Calculated properties

We ran PBEsol on Cd substituting for Ga in In2GaSb3 [C2/m] (1 in 4) and found that its lattice parameter a is 6.058 angstrom, its unit-cell edge length b is 5.940 angstrom, its lattice parameter c is 17.49 angstrom, its doped-site bond distance d_avg, averaged over the 8 nearest neighbours is 3.095 angstrom and its atomic volume change ΔΩ/Ω0 is 1.571 %. We ran r2SCAN on Na substituting for Sn in alpha-SnS [Pnma] (1 in 16) and found that its lattice parameter a is 11.43 angstrom, its unit-cell edge length b is 3.922 angstrom, its lattice parameter c is 4.477 angstrom, its doped-site bond distance d_avg, averaged over the 3 nearest neighbours is 2.803 angstrom and its atomic volume change ΔΩ/Ω0 is -2.263 %. When a Hg substitutional on Cd (next to 3 S and 1 Te) in trigonal MgCd2STe2 [P3m1] (1 out of 8) is calculated with r2SCAN, the lattice parameter a is 4.457 angstrom, the lattice parameter c is 10.93 angstrom, the doped-site bond distance d_avg, averaged over the 4 nearest neighbours is 2.727 angstrom and the atomic volume change ΔΩ/Ω0 is 0.234 %. We ran PBEsol on a Nb substitutional on In in orthorhombic InS (1 out of 16) and found that its lattice parameter a is 3.933 angstrom, its unit-cell edge length b is 11.37 angstrom, its lattice parameter c is 3.927 angstrom, its doped-site bond distance d_avg, averaged over the 4 nearest neighbours is 2.458 angstrom and its atomic volume change ΔΩ/Ω0 is -4.801 %. We ran r2SCAN on P substituting for C in Al4CN2O [I-42m] (1 in 5) and found that its lattice parameter a is 4.435 angstrom, its lattice parameter c is 9.046 angstrom, its doped-site bond distance d_avg, averaged over the 4 nearest neighbours is 2.223 angstrom and its atomic volume change ΔΩ/Ω0 is 3.015 %. When Bi substituting for Te (site 1 of 7) in Cd8SeTe7 [P3m1] (1 in 21) is calculated with r2SCAN, the lattice parameter a is 4.590 angstrom, the lattice parameter c is 30.27 angstrom, the doped-site bond distance d_avg, averaged over the 4 nearest neighbours is 2.855 angstrom and the atomic volume change ΔΩ/Ω0 is 0.233 %. We ran r2SCAN on orthorhombic CaCuO2 [Cmmm] and found that its lattice parameter a is 5.420 angstrom, its unit-cell edge length b is 5.422 angstrom, its lattice parameter c is 3.165 angstrom, its volumetric mass density is 4.842 g/cm3, its mean NN distance is 2.059 angstrom and its mean Ca–neighbor distance (8 nearest neighbors) is 2.486 angstrom. When trigonal Cs2SrMnBr6 [P-3m1] is calculated with HSE06, the lattice parameter a is 7.940 angstrom, the lattice parameter c is 7.345 angstrom, the volumetric mass density is 3.676 g/cm3, the mean NN distance is 2.959 angstrom and the separation of the closest pair of atoms is 2.726 angstrom. When a Sc substitutional on Ti in γ′-TiCo3 (1 out of 8) is calculated with PBEsol (remark: doubtful: the cells may be in different spin or electronic states, so their differences needn't come from the stated change), the lattice parameter a is 3.563 angstrom and the atomic volume change ΔΩ/Ω0 is 2.993 %. We ran PBEsol on Pb substituting for Zn in ZnSiO3 [Ibam] (1 in 8) and found that its lattice parameter a is 9.289 angstrom, its unit-cell edge length b is 10.99 angstrom, its lattice parameter c is 5.514 angstrom, its doped-site bond distance d_avg, averaged over the 4 nearest neighbours is 2.355 angstrom and its atomic volume change ΔΩ/Ω0 is 0.490 %. When a W substitutional on Si in β-Y2Si2O7 (1 out of 6) is calculated with HSE06, the lattice parameter a is 6.821 angstrom, the unit-cell edge length b is 9.078 angstrom, the lattice parameter c is 4.865 angstrom, the doped-site bond distance d_avg, averaged over the 4 nearest neighbours is 1.909 angstrom and the atomic volume change ΔΩ/Ω0 is 3.071 %. When a Pb substitutional on Nb in cubic Nb3Al2C [P4132] (1 out of 24) is calculated with r2SCAN, the lattice parameter a is 7.121 angstrom, the doped-site bond distance d_avg, averaged over the 2 nearest neighbours is 2.466 angstrom and the atomic volume change ΔΩ/Ω0 is 1.076 %. When a S substitutional on O (next to 1 B and 1 P) in stillwellite-type BaBPO5 (1 out of 15) is calculated with HSE06, the lattice parameter a is 7.339 angstrom, the lattice parameter c is 7.038 angstrom, the doped-site bond distance d_avg, averaged over the 2 nearest neighbours is 1.998 angstrom and the atomic volume change ΔΩ/Ω0 is 6.737 %. We ran rVV10 on Se substituting for I (site 2 of 3) in SnI2 [C2/m] (1 in 18) and found that its lattice parameter a is 14.18 angstrom, its unit-cell edge length b is 4.483 angstrom, its lattice parameter c is 10.85 angstrom, its doped-site bond distance d_avg, averaged over the 2 nearest neighbours is 2.773 angstrom and its atomic volume change ΔΩ/Ω0 is -2.967 %. We ran r2SCAN on B11 TiAg [P4/nmm] and found that its lattice parameter a is 2.899 angstrom and its lattice parameter c is 8.158 angstrom. Measurements on it find a = 4.11 Å (tP4). We ran r2SCAN on a P substitutional on N (site 2 of 3) in triclinic ScHf5N5 [P-1] (1 out of 15) and found that its lattice parameter a is 4.583 angstrom, its unit-cell edge length b is 5.583 angstrom, its lattice parameter c is 6.454 angstrom, its doped-site bond distance d_avg, averaged over the 6 nearest neighbours is 2.420 angstrom and its atomic volume change ΔΩ/Ω0 is 3.288 %.